Calculated properties

[CCSD(T)//PBE0-D3(BJ)] gas-phase reaction AlCpMe2 → AlCpMe + Me (remark: not checked against measurements): bond dissociation enthalpy, ΔH_298 = 321.1 kJ/mol
[ωB97M-V//PBE0-D3(BJ)] gas-phase reaction Si(tBu)F3 → SiF3 + tBu: bond dissociation enthalpy, ΔH_298 = 389.5 kJ/mol, reaction free energy at 298 K and 1 bar = 329 kJ/mol, reaction free energy at 500 K and 1 bar = 287 kJ/mol, reaction free energy at 700 K and 1 bar = 247 kJ/mol
[ωB97M(2)//PBE0-D3(BJ)] gas-phase reaction ZrI → Zr + I (remark: not checked against measurements; spin-orbit coupling is treated only roughly; a ground state's spin is unsure): bond dissociation enthalpy, ΔH_298 = 314.6 kJ/mol
[ωB97M(2)//PBE0-D3(BJ)] gas-phase reaction HfCl3(OiPr) → HfCl3 + OiPr (remark: not checked against measurements): bond dissociation enthalpy, ΔH_298 = 529.0 kJ/mol
[CCSD(T)//PBE0-D3(BJ)] gas-phase reaction TaF4(NEt2) → TaF3(NEt2) + F: bond dissociation enthalpy, ΔH_298 = 591.4 kJ/mol
[r2SCAN-D4//PBE0-D3(BJ)] gas-phase reaction AgCl(NMe3) → AgCl + NMe3 (remark: not checked against measurements): bond dissociation enthalpy, ΔH_298 = 141.0 kJ/mol
[ωB97M(2)//PBE0-D3(BJ)] gas-phase reaction ZnMeI → ZnI + Me (remark: the same calculation in ωB97M-V missed its lab check): bond dissociation enthalpy, ΔH_298 = 307.8 kJ/mol
[r2SCAN-D4//PBE0-D3(BJ)] gas-phase reaction ZrCl(NMe2)3 → ZrCl(NMe2)2 + NMe2 (remark: not checked against measurements): bond dissociation enthalpy, ΔH_298 = 352.9 kJ/mol
[ωB97M-V//PBE0-D3(BJ)] the gas-phase reaction HfCpMe3 → HfCpMe2 + Me (remark: not checked against measurements): bond dissociation enthalpy, ΔH_298 = 332.3 kJ/mol, reaction free energy at 298 K and 1 bar = 279 kJ/mol, reaction free energy at 500 K and 1 bar = 243 kJ/mol, reaction free energy at 700 K and 1 bar = 208 kJ/mol
[ωB97M-V//PBE0-D3(BJ)] gas-phase reaction As(OH)2 → As(OH) + OH (remark: not checked against measurements): bond dissociation enthalpy, ΔH_298 = 346.4 kJ/mol, reaction free energy at 298 K and 1 bar = 308 kJ/mol, reaction free energy at 500 K and 1 bar = 281 kJ/mol, reaction free energy at 700 K and 1 bar = 255 kJ/mol
[CCSD(T)//PBE0-D3(BJ)] gas-phase reaction Ag(dmae) → Ag + dmae, dmae: 2-dimethylaminoethoxo (remark: not checked against measurements): bond dissociation enthalpy, ΔH_298 = 230.9 kJ/mol
[r2SCAN-D4//PBE0-D3(BJ)] gas-phase reaction Hf(NEtMe)(OMe)3 → Hf(OMe)3 + NEtMe (remark: not checked against measurements): bond dissociation enthalpy, ΔH_298 = 348.0 kJ/mol